DFT results

tetragonal Cr4NbTa (#119) was studied in BEEF-vdW (remark: doubtful: it includes the strain energy of another functional's geometry), where its mixing energy relative to TaCr2 and NbCr2 in the Fd-3m structure equals -0.091 meV per atom.